Calculated properties

* ZnInGaO₄ [R3m], vanadium-for-Zn substitution, ordered model, q = +3: r²SCAN distance from V to O (the 3 nearest O) 1.74 Å, stretching force constant between V and O (the 3 nearest O) 22.6 eV/Å², distance from V to O (the 4th nearest O) 1.76 Å, stretching force constant between V and O (the 4th nearest O) 18.7 eV/Å², distance from V to O (the 5th nearest O) 2.47 Å, stretching force constant between V and O (the 5th nearest O) -2.7 eV/Å²